Calculated properties

GGA-PBEsol predicts that Sn on the Sb site (Sn(Sb)) (next to 3 Hf and 2 Mo) in HfMoSb4 in Cm (1 in 32) has a computed E_LUMO − E_HOMO of 0.000 eV.